DFT results

formula; functional; remark; result
amorphous Si58Mg33Y9 oxide; r2SCAN; a learned potential made the glass; ε_s 6.79
amorphous Ge21Si6Se73; r2SCAN with HSE06's shift; "a learned potential made the glass; this method failed a lab check: Tauc gap, between like materials"; calculated Tauc gap 1.58 eV
glassy Zn0.5In0.39Sn0.11O1.3; r2SCAN; a learned potential made the glass; ε_s 15.3
glassy Zr0.58Hf0.27La0.15O1.925; r2SCAN; a learned potential made the glass; ε_s 22.2
a-Fe36Ni52P12; r2SCAN; a learned potential made the glass; "material density 7.963 g/cm3; average coordination number 12.2; average nearest-neighbor bond length 2.513 Å; ΔE_f -0.0973 eV/atom"
glassy Ti0.43Pb0.35Hf0.12Nb0.1O1.7; r2SCAN; a learned potential made the glass; ε_s 26.5
glassy Si0.6La0.21B0.19O1.8; r2SCAN with HSE06's shift; a learned potential made the glass; n at 633 nm 1.605
glassy Ge5Se5Te90; r2SCAN+rVV10; a learned potential made the glass; "material density 5.589 g/cm3; Young's modulus 17.9 GPa; average coordination number 2.34; average nearest-neighbor bond length 2.781 Å; ΔE_f 0.106 eV/atom"